First-principles data

Calculations on the etch step CF3I(g) → CF3 (on 1 In) + I (on 1 As) (CF3I breaking its C-I bond) on clean InAs(110) (1.57 nm² cell) with transition-state theory on ωB97M-V//r2SCAN+rVV10 (remark: not checked against measurements) yield a log10 of the reaction rate per free site (s⁻¹) from the gas at 1 Torr and 25 °C of -11.2, a log10 of the reaction rate per free site (s⁻¹) from the gas at 1 Torr and 250 °C of -5.7, a log10 of the reaction rate per free site (s⁻¹) from the gas at 1 Torr and 600 °C of -2.6, a log10 of the rate coefficient in s⁻¹ for crossing the activation barrier from the adsorbed state, 25 °C of -8.5, a log10 of the rate coefficient in s⁻¹ for crossing the activation barrier from the adsorbed state, 250 °C of 0.6 and a log10 of the rate coefficient in s⁻¹ for crossing the activation barrier from the adsorbed state, 600 °C of 5.4.

Calculations on a shorted capacitor of polar (Pca21) Hf0.5Zr0.5O2 (001) between Ti-ended TiN(111) electrodes (8 cation planes thick, ordered alloy, rock-salt TiN strained to fit the film, abrupt single-domain model, polarization counted from cubic fluorite, with W in place of the metal of the electrode's first plane at its top interface, polarized away from the top interface, planes counted from the interface that the polarization points away from) with r2SCAN+rVV10 (remark: not checked against measurements; the film became distorted at an interface) yield a layer-averaged cation Bader charge (cation layer 1) of 2.35 e, a layer-averaged cation Bader charge (cation layer 2) of 2.67 e, a layer-averaged cation Bader charge (cation layer 3) of 2.67 e, a layer-averaged cation Bader charge (cation layer 4) of 2.67 e, a layer-averaged cation Bader charge (cation layer 5) of 2.67 e and a layer-averaged cation Bader charge (cation layer 6) of 2.64 e.

With HSE06 ΔSCF on r2SCAN+rVV10 geometries, we obtain for a surface F atom (bonded to Si, and to Al of the adsorbate; 0.1 Å above the adsorbate-free surface's top heavy atom) beside intact adsorbed AlCl3 on fluorine-passivated Si(100)-2×1 surface with a single F on every dimer atom (coverage 0.85 per nm²) (remark: its lab check passed, but had no case like this; at best metastable, as a reacted form is lower) a F 1s binding energy (referenced to the vacuum level of the adsorbate-free surface, calibrated to one measured line) of 693.42 eV.

With DFT-r2SCAN, we obtain for an O atom (bonded to 2 In and 1 Ga at 1.79 to 2.17 Å) in amorphous indium gallium oxide with an atomic In:Ga ratio of 1:1 (defect-free, quenched sample 6) (remark: such values missed their lab check; a learned potential made the glass) a NQCC C_Q for ¹⁷O of 5.34 MHz and an electric field gradient asymmetry parameter of 0.40.

With harmonic transition-state theory on RPBE//rev-vdW-DF2, we obtain for SiI3N(CH3)2_ads → N(CH3)2_ads + SiI3_ads on ScSi(010) (Sc/Si-term., c < a < b) (remark: it probably has a faster way to split; only an estimate, as no saddle converged; a reactant or product has no intact minimum) a log10 of the site-normalized backward rate constant in s⁻¹ at unit coverages, 300 °C of -8.4.

Calculations on interstitial H in non-crystalline In-Hf oxide of metal ratio In:Hf = 5:1 (155-atom sample no. 6) with DFT-r2SCAN (remark: a learned potential made the glass; the activation energy is too high, to judge by measurements on In-Ga-Zn oxides) yield an E_m (long-range, from the deepest site), q = +1 of 1.54 eV.

With RPBE on r2SCAN geometries, we obtain for one impact of a neutral 50 eV Ar atom on bare α-quartz SiO2(0001), closed by siloxane bridges (incident along the normal, on a line that passes 1.66 Å from O at the top and 1.59 Å from O 0.2 Å below the top, slab at 0 K, at the moment of the greatest force on the projectile) (remark: not checked against measurements; one trajectory, not a mean) a potential energy U, with U = 0 for the slab at rest and the projectile infinitely far away of 21.23 eV.

Calculations on the band of the symmetric Hf-N stretch of N bonded to two C and Hf (mixed with the rock of CH3 bonded to N; symmetric N-C stretch of CH3 bonded to N; one mode per cell) at the reacting site after the step Ge-H* + Hf(NMe2)4 → Ge-Hf(NMe2)3* + HNMe2 on Ge(111), with one H on each top Ge atom (1.2 nm² cell) with r2SCAN+rVV10 (remark: the product may have lower forms) yield a ⟨d⟩ of the stretching bonds of 2.008 angstrom, a bond-parallel Cartesian force constant k_∥ between the two bonded atoms of 20.0 eV/Å² and a weight of the assigned motion in the band of 47 %.

With r2SCAN+rVV10, we obtain for AbC/AbC-stacked ZrSSe over HfSe2 (S, Zr and Se planes from the bottom up) (sites lettered from the bottom, anions in capitals, strained to a common lattice) (remark: not checked against measurements) a calculated band-gap energy of 0.75 eV.

With ωB97M-V/SMD//B3LYP-D4, we obtain for aqueous-phase hydrolysis by H2O of the Si–O bond of the SiO_xN_y model cluster Si(OH)3-OSi(NH2)3 (3 further explicit waters, in pure water, associative path) (remark: this method missed its lab check) a reactant-complex free energy at 25 °C, referenced to the free reactants of 1.8 kJ/mol, a G_rel of the 1st intermediate (adduct, T = 25 °C, referenced to separated reactants) of 56.7 kJ/mol, a G(TS2, 2 H transfers) − G(separated reactants) at 25 °C of 77.2 kJ/mol, a relative free energy at 25 °C of the adduct formed as the second intermediate, with the sum of the isolated reactants set to zero of 33.4 kJ/mol, a Gibbs energy ΔG of the Si–O bond-breaking transition state TS3 at 25 °C referenced to infinitely separated reactants of 53.0 kJ/mol and a Gibbs energy ΔG of the post-reactive complex relative to the reactants at infinite separation (25 °C) of 15.9 kJ/mol.

Calculations on the recoil ejection of HfCl from the surface of monoclinic HfO2(-111), initially bare, with O replaced by 2 Cl at 3.1 per nm² (kick along the outward normal to the group HfCl as a whole with ligands that it shared with its neighbours, which has 4 Hf-O, 1 Hf-Cl and 1 Cl-Hf bonds to the surface and whose Hf lies 2.33 Å below the highest atom, 1.31 nm² cell at 0 K) with DFT-r2SCAN yield an avg. Bader charge (bonded Cl neighbors, pre-kick) of -0.70 e, an avg. Bader charge (bonded Hf neighbors, pre-kick) of 2.60 e and an avg. Bader charge (bonded O neighbors, pre-kick) of -1.29 e.

With ωB97M(2) with measured sublimation enthalpies and rev-vdW-DF2's formation energy of the solid, we obtain for the reaction Co(CO)3(NO)(g) + 4 SiH3Cl(g) → CoSi2(s) + 2 SiCl2(g) + 3 CO(g) + 6 H2(g) + NO(g) (remark: the same calculation in ωB97M-V missed its lab check) a ΔH_rxn(298 K) of 5.41 eV.

Calculations on the aqueous cleavage of the Ta-O bond of TaO(OH)2-OTaO(OH)2 (a cluster model of Ta2O5) by F⁻ (no further explicit waters, etchant at 1 mol/L, a path on which the metal first binds the new group) with r2SCAN-D4/SMD//B3LYP-D4 (remark: this method missed its lab check; the change with temperature is unreliable; the metal has fewer neighbors than in many solids, so may react far more easily than its film; the metal may hold too few waters; with so few waters the barrier may be far off; ωB97M-V's barriers on metals are below measured ones; forms with a further bridge, which can be much lower, were left out) yield a common logarithm of the transition-state theory (TST) rate per bond per second in 1 molar etchant at 80 °C of 1.7.

With DFT-r2SCAN, we obtain for Sc migration by the vacancy mechanism in AuAl2 (space group Fm-3m) (on Al's site, paired with a vacancy of Al) a Q_Bader(Sc), lowest-energy state of 1.63 e, a μ(Sc) in the lowest-energy state of 0 μB, a relaxation volume Ω_rel of the lowest-energy state of 4.1 Å3, a minimum Sc-Au distance in the ground state of 2.65 angstrom and a minimum Sc-Al distance in the ground state of 3.02 angstrom.

Calculations on an O atom (bonded to 3 Ga; 3.53 Å from the defect) at interstitial H (charge -1; as a hydroxyl; nearest metals Ga at 2.3 Å, Zn at 2.6 Å, Zn at 2.7 Å, Ga at 2.7 Å and Ga at 3.4 Å) in amorphous Ga-Zn oxide (Ga:Zn = 1:5) with DFT-r2SCAN (remark: not checked against measurements; a learned potential made the glass; metals trap two of the electrons, and in HSE06 such forms are almost never as stable as charge +1; without the cell's charged background, about 0.2 eV higher per unit of positive charge; with the core hole its sign may differ) yield an initial-state oxygen 1s core-electron binding energy minus its mean value in the film without defects of 0.15 eV and a change in the atom's initial-state O 1s binding energy on introducing the defect of -0.10 eV.

With HSE06 on r2SCAN geometries, we obtain for a recoiling S atom in WS2 (2H polytype, bonded to 3 W, 150-atom cell at 0 K, at r2SCAN+rVV10's lattice, kicked along [-1 0.04 0.96 0.42], 4° from pointing at a bonded neighbour, on a line that passes 0.2 Å from the W atom 2.4 Å ahead, one trajectory after a recoil of 17.2 eV) (remark: not checked against measurements) a trajectory's peak potential energy above that of the defect-free crystal of 14.98 eV.